DFT results

Crystal	Case	Theory	Remark	C_Q (e²qQ/h) of ⁶⁷Zn [MHz]
low-density a-InGaZnO4 model with ρ = 4.75 g·cm⁻³	Zn atom (bonded to 4 O; 3.86 Å from the defect) at an O vacancy holding one H (charge -1; as H on metal; the missing O was bonded to 2 In and 1 Zn; nearest metals Zn at 1.8 Å, In at 2.3 Å, In at 2.3 Å, Ga at 3.2 Å and Ga at 3.7 Å)	LAK on r²SCAN geometries	such values missed their lab check; a learned potential made the glass; metals trap two of the electrons, and in HSE06 such forms are almost never as stable as charge +1	-19.1
amorphous phase of In-Ga-Zn-O with 1:1:4 cation stoichiometry	Zn atom (bonded to 4 O at 1.93 to 2.03 Å), defect-free, quenched sample 4	HSE06 on r²SCAN geometries	such values missed their lab check; a learned potential made the glass	-13.6
amorphous oxide of Ga and Zn in the atomic ratio 2:1	Zn atom (bonded to 4 O; to 5 O without the defect; 2.49 Å from the defect) at an O vacancy holding two H (charge 0; as two H on metals; the missing O was bonded to 3 Ga; nearest metals Ga at 1.6 Å, Ga at 2.2 Å, Ga at 3.1 Å, Zn at 3.2 Å and Ga at 3.3 Å)	LAK on r²SCAN geometries	such values missed their lab check; a learned potential made the glass	-21.5
amorphous phase of In-Ga-Zn-O with 1:3:6 cation stoichiometry	Zn atom (bonded to 4 O at 1.96 to 2.05 Å), defect-free, quenched sample 1	HSE06 on r²SCAN geometries	such values missed their lab check; a learned potential made the glass	-19.1
amorphous phase of In-Ga-Zn-O with 5:1:6 cation stoichiometry	Zn atom (bonded to 4 O; 2.39 Å from the defect) at interstitial H (charge +1; as a hydroxyl; nearest metals Zn at 2.4 Å, Zn at 2.4 Å, In at 2.5 Å, Zn at 2.8 Å and In at 2.9 Å)	HSE06 on r²SCAN geometries	such values missed their lab check; a learned potential made the glass	14.2
amorphous phase of In-Ga-Zn-O with 5:1:3 cation stoichiometry	Zn atom (bonded to 4 O; 3.85 Å from the defect) at interstitial H (charge -1; as a hydroxyl; nearest metals In at 2.5 Å, In at 2.6 Å, In at 2.6 Å, In at 2.7 Å and Zn at 3.4 Å)	HSE06 on r²SCAN geometries	such values missed their lab check; a learned potential made the glass; it may ionize in a larger cell; metals trap two of the electrons, and in HSE06 such forms are almost never as stable as charge +1; includes a lasting rearrangement of the glass	-22.7
amorphous phase of In-Ga-Zn-O with 1:1:2 cation stoichiometry	Zn atom (bonded to 4 O; 2.32 Å from the defect) at interstitial H (charge -1; as a hydroxyl; nearest metals Zn at 2.3 Å, Zn at 2.5 Å, Zn at 2.6 Å, In at 2.9 Å and Zn at 2.9 Å)	HSE06 on r²SCAN geometries	such values missed their lab check; a learned potential made the glass; it may ionize in a larger cell; metals trap two of the electrons, and in HSE06 such forms are almost never as stable as charge +1; includes a lasting rearrangement of the glass	-24.2
amorphous phase of In-Ga-Zn-O with 4:1:1 cation stoichiometry	Zn atom (bonded to 3 O at 1.90 to 1.92 Å), defect-free, quenched sample 2	LAK on r²SCAN geometries	such values missed their lab check; a learned potential made the glass	51.7